Calculated properties

α-cristobalite SiO₂(101) slab bearing 4.9 single silanols (≡Si-OH) per square nanometer of surface, band of the O-H stretch of hydrogen-bonded OH bonded to Si (one mode per cell) at the reacting site before the step O-HfCl3* + MeNH2 → O-HfCl2(NHMe)* + HCl (earlier: HfCl4 binds at O-H and loses Cl as HCl), 1.6 nm² cell by rev-vdW-DF2 (remark: not checked against measurements) => infrared intensity (per cell, field normal to the surface) 120 km/mol
Ru(0001) covered by a quarter monolayer of hcp-hollow O in a (2×2) structure, band of the Ru-O stretch of O bonded to Ru and W (one mode per cell) at the reacting site after the step WF6 → WF5* + F*, 1.0 nm² cell by GGA-PBEsol (remark: not checked against measurements; the product may have lower forms) => infrared intensity (per cell, field normal to the surface) 2.3 km/mol
fully passivated Si(100)-2×1 with one OH on each dimer atom along one side of the row and one H on each along the other, band of the Si-O stretch of OH bonded to Si (one mode per cell) at the reacting site after the step O-H* + O-MoO2Cl* → (O)2MoO2* + HCl (earlier: MoO2Cl2 binds at O-H and loses Cl as HCl), 1.2 nm² cell by GGA-PBEsol (remark: not checked against measurements; the product may have lower forms) => infrared intensity (per cell, field normal to the surface) 31 km/mol
a-InGaZnO₄ terminated by OH at an areal density of 6.9 nm⁻², band of the scissor of SiH2 bonded to two O (one mode per cell) at the reacting site after the step O-H* + O-SiH3* → (O)2SiH2* + H2 (earlier: SiH3(NiPr2) binds at O-H and loses NiPr2 as HNiPr2), 1.2 nm² cell by GGA-PBEsol (remark: not checked against measurements; one small patch, and a learned potential made the glass; the product may have lower forms; rough, from few k-points) => infrared intensity (per cell, summed over both in-plane directions) 200 km/mol
(0001)-oriented β-Si₃N₄ with 6.0 NH₂ and 6.0 NH surface species per nm², band of the antisymmetric N-H stretch of NH2 bonded to Si (one mode per cell) at the reacting site after the step N-H* + Hf(NMe2)4 → N-Hf(NMe2)3* + HNMe2, 1.5 nm² cell by rev-vdW-DF2 (remark: not checked against measurements; the product may have lower forms) => infrared intensity (per cell, field normal to the surface) 0.4 km/mol
bare Al(111), band of the rock of CH3 bonded to Si (the higher in wavenumber of 2 such; one mode per cell) at the reacting site after the step SiMe3* → SiMe2* + Me* (earlier: SiMe3(NMe2) dissociates at its bond to NMe2), 1.1 nm² cell by r2SCAN+rVV10 (remark: not checked against measurements; the product may have lower forms) => infrared intensity (per cell, field normal to the surface) 12 km/mol
hydrogen-terminated germanium (100)-(2×1) with one hydrogen atom at each end of every dimer, band of the antisymmetric Hf-N stretch of N bonded to two C and Hf (mixed with the N-C stretch of CH2 bonded to C and N; one mode per cell) at the reacting site after the step Ge-H* + Hf(NEtMe)4 → Ge-Hf(NEtMe)3* + HNEtMe, 1.3 nm² cell by GGA-PBEsol (remark: not checked against measurements; the product may have lower forms; rough, from few k-points) => infrared intensity (per cell, summed over both in-plane directions) 35 km/mol
hydroxylated α-Al2O3(0001), with 15.3 bridging OH per nm², band of the bend of OH bonded to two Al (mixed with the rock of CH3 bonded to Si; the lower in wavenumber of 2 such; 3 modes per cell) at the reacting site before the step O-SiMe3* + ZnEt2 → O-ZnEt* + SiMe3Et (earlier: SiMe3(NMe2) binds at O-H and loses NMe2 as HNMe2), 1.4 nm² cell by rev-vdW-DF2 (remark: not checked against measurements) => infrared intensity (per cell, field normal to the surface) 31 km/mol
monoclinic HfO₂(001) after amination, bearing bridging NH₂ at 3.8 nm⁻² and bridging OH at 3.8 nm⁻², band of the rock of CH3 bonded to Si (the highest in wavenumber of 3 such; 3 modes per cell) at the reacting site after the step N-H* + SiMe3(NMe2) → N-SiMe3* + HNMe2, 1.1 nm² cell by rev-vdW-DF2 (remark: not checked against measurements; the product may have lower forms) => infrared intensity (per cell, field normal to the surface) 130 km/mol
clean Mo(110), band of the symmetric Mo-O stretch of OH bonded to three Mo (one mode per cell) at the reacting site before the step OH* → O* + H* (earlier: OH is adsorbed alone), 1.1 nm² cell by GGA-PBEsol (remark: not checked against measurements) => infrared intensity (per cell, field normal to the surface) 0.3 km/mol